AlP (F-43m) with Se on 1.56% of the P sites (3.8×10²⁰ cm⁻³), periodic array of neutral dopants, at the undoped r2SCAN lattice, site symmetry -43m by r²SCAN (remark: not checked against measurements) -> interatomic distance from Se averaged over its first nearest neighbors (1NN) 2.524 angstrom, Se displacement from the substitutional site 0.00 angstrom, average distance from the original host atom to its nearest neighbors before substitution 2.372 angstrom